Computed values

crystal & space group & method & result \\
\hline
La2In & P-6m2, no. 187 & DFT-r2SCAN & mass density 6.53 g/cc; ΔE vs. competing phases 7 meV/atom; cohesive energy 3.91 eV atom⁻¹; N(E_F) 0.74 per eV per atom \\
švenekite (CaH4As2O8) & - & DFT-r2SCAN & bulk modulus B_0 45 GPa \\